Computed values

r2SCAN+rVV10 run on amorphous InGaZnO4 with 6.9 OH per nm², surface Zn atom (bonded to 4 O; 2.6 Å below the adsorbate-free surface's top heavy atom) beside the adsorbed product of the step O-GaEt2* + H2O → O-GaEt(OH)* + C2H6 (earlier: GaEt3 binds at O-H and loses Et as C2H6), coverage 0.86 per nm² (remark: one small patch, and a learned potential made the glass; the surface is metastable, as it has a lower form; the product may have lower forms) finished: min. Zn-O bond distance = 1.90 Å, largest bond length d(Zn–O) = 2.01 Å
rev-vdW-DF2 run on otherwise H-passivated Si(001)-(2×1) surface, band of the Si-Cl stretch of Cl bonded to Si (one mode per cell) at the reacting site before the step Cl* + H* → HCl(g) (with both atoms from the first of two neighbouring top atoms that aren't dimerised (SiH-Cl and GeH-H); each site atom also has an outer H), lateral cell size 2.4 nm² finished: vibrational frequency in the harmonic approximation = 508 1/cm
optB88-vdW on rev-vdW-DF2 geometries run on clean Pd(111) single-crystal surface, ordered monolayer of the thiol C10H5F17S (R-SH → RS* + ½ H2, R = 1H,1H,2H,2H-perfluorodecyl), 1-molecule cell, 3.05 molecules/nm² (remark: not checked against measurements; r2SCAN+rVV10's magnetism here may be an artefact; noisy by about 0.05 eV) finished: WF of the uncoated surface = 5.59 eV
rev-vdW-DF2 run on HCOOH(ads) → COOH(ads) + H(ads) on Ru(0001) at a CH2CHCHCH2 precoverage of 2.0 nm⁻², simulation cell of 1.02 nm² in the surface plane (remark: this method missed its lab check on clean surfaces' barriers) finished: activation energy from the adsorbed reactant = 0.26 eV, reverse Ea relative to isolated adsorbed products = 1.12 eV, ΔEa,app (covered − clean), with gas-phase reference states = 0.04 eV
HSE06 + one-dimensional multiphonon theory run on wurtzite AlN [P63mc], P_Al center, N↑ − N↓ equivalent to 0 μB at q = 0 and 1 μB at q = -1 (remark: one charge is never the lowest (negative U); such values missed their lab check badly, and real capture can be far faster) finished: direct nonradiative multiphonon electron capture cross section at T = 300 K, initial charge state 0 = 1.1e-17 cm², direct nonradiative multiphonon electron capture cross section at T = 150 K, initial charge state 0 = 5.1e-19 cm², direct nonradiative multiphonon electron capture cross section at T = 450 K, initial charge state 0 = 6.2e-17 cm², direct multiphonon electron capture coefficient at 300 K for the defect in charge state 0 = 2.3e-10 cm³/s, activation energy of the electron capture cross-section near 300 K, charge state 0 = 0.12 eV
DFT-r2SCAN run on amorphous indium gallium zinc oxide with an atomic ratio of In:Ga:Zn = 5:1:6, O atom (bonded to 2 In and 1 Ga at 1.83 to 2.10 Å), pristine structure from quench run 5 (remark: such values missed their lab check; a learned potential made the glass) finished: ¹⁷O quadrupolar coupling constant C_Q = 4.54 MHz, EFG tensor asymmetry = 0.39
PBEsol on HSE06 geometries run on θ-Al2O3, (Ga_Al + V_O) complex, charge +1, spin 1/2, on the Al site with 4 O at a mean 1.77 Å and the O site with 3 Al at a mean 1.83 Å, about Cs symmetry, nucleus: Al with 5 O at 1.83 to 1.96 Å, 3.36 Å from the atom with the most spin, mean of 2 alike (remark: this charge is never the stable one) finished: quadrupole coupling constant CQ(²⁷Al) = 8.07 MHz, ∫(ρ↑ − ρ↓) dV over the atom's Voronoi cell = 0.075 electrons
PBE0-D3(BJ)//ωB97X-D3(BJ) run on gaseous TaO(OH)(OtBu)2, name: bis(tert-butoxo)(hydroxo)oxotantalum (remark: not checked against measurements; the ion is at best metastable) finished: AEA to a weakly bound anionic complex of fragments = 0.03 eV, vertical photodetachment energy of the anion (loosely associated fragments) = 3.55 eV
ωB97M-V/SMD//B3LYP-D4 run on water attack on cluster-modeled SiGe (GeH2(SiH3)-SiH3) with Ge-Si bond rupture in aqueous solution, microsolvated by 4 additional waters, in pure water, direct adduct-free channel (remark: this method missed its lab check; a structure keeps a stray imaginary mode) finished: electronic energy of the first transition state relative to the separated reactants (2 Ge-O bonds form and Ge-Si breaks) = 158.9 kJ/mol
DFT-r2SCAN run on CaF2 [Fm-3m], (Y_Ca + F_i) complex, net charge 0 e finished: Bader partial charge q on one fluorine atom lying 1.2 Å from the defect center = -0.83 e, avg. Bader charge (4 F sites, 2.0 Å from defect center) = -0.83 e, avg. Bader charge (2 Ca sites, 3.0 Å from defect center) = 1.70 e, avg. Bader charge (3 F sites, 3.2 Å from defect center) = -0.84 e, Bader partial charge q on one fluorine atom lying 3.3 Å from the defect center = -0.84 e, avg. Bader charge (4 F sites, 3.4 Å from defect center) = -0.84 e
DFT-HSE06 run on HfO2 [Pca21], Mg on Hf's site next to N on O's site, charge +2, spin 1/2, on the O site with 3 Hf at a mean 2.10 Å, about C1 symmetry, nucleus: Hf with 6 O at 2.05 to 2.22 Å and 1 N at 2.31 Å, 2.31 Å from the atom with the most spin (remark: the electron may be partly the host's own; the isotropic part lacks core polarization) finished: smallest-magnitude principal value of the ¹⁷⁷Hf hyperfine tensor = -5.18 MHz, hafnium-177 hyperfine interaction tensor eigenvalue with the middle absolute value = -8.00 MHz, principal component of A(¹⁷⁷Hf) with the largest absolute value = -8.96 MHz
LAK on r2SCAN geometries run on amorphous indium gallium zinc oxide with an atomic ratio of In:Ga:Zn = 2:3:1, O atom (bonded to 1 In, 2 Ga and 1 Zn; 3.44 Å from the defect) at interstitial H (charge -1; as H on metal; nearest metals Zn at 1.6 Å, Ga at 1.7 Å, Ga at 3.2 Å, Ga at 3.5 Å and Zn at 3.6 Å) (remark: such values missed their lab check; a learned potential made the glass; usually not the lowest form at this charge) finished: ¹⁷O quadrupolar coupling constant C_Q = 4.78 MHz
DFT-r2SCAN run on lattice diffusion of Mg in fcc Rh (remark: this method missed its lab check) finished: migration energy of the Mg–vacancy pair on Rh sites = 1.85 eV
harmonic transition-state theory on r2SCAN+rVV10//rev-vdW-DF2 run on dissociation of adsorbed SiHF3 into adsorbed SiHF2 and F on Ir(100) (remark: the same calculation in rev-vdW-DF2 missed its lab check on barriers; the path may rise further; it probably has a faster way to split; only an estimate, as no saddle converged; a reactant or product has no intact minimum; further bonds break past the saddle) finished: common logarithm of the rate constant of the back reaction in s⁻¹ per site, at 300 °C and unit coverages = 11.7
RPBE//r2SCAN+rVV10 run on originally adsorbate-free Ge(100) with buckled dimer rows in p(2×2) order, with 6.3 N nm⁻² added by adsorption, lateral cell area of 1.28 nm² (remark: a rebuilt layer, which a real surface needn't reach; r2SCAN+rVV10 missed its lab check on level shifts) finished: vacuum potential energy step change from the unmodified surface, relative to the deep-slab potential = 0.09 eV
r2SCAN molecular dynamics run on (110) surface of copper, initially bare, with 1.4 sulfur atoms added per square nanometer, recoil ejection of S from the surface, 5.627 eV S recoil perpendicular to and away from the surface, outermost site, 5 S–Cu surface bonds, cell area 0.72 nm², 0 K, one run finished: highest force resisting the escape of S from the surface = 3.10 eV/Å, upward displacement of the S atom at maximum force = 1.14 Å, ejection angle from the surface normal as the S clears the surface = 0 °, kinetic energy of the outgoing sulfur atom transverse to the surface normal as it comes free = 0.00 eV, lattice kinetic energy as the departing S atom clears the slab = 0.18 eV, maximum displacement magnitude among slab atoms when the S recoil has just cleared the surface = 0.21 Å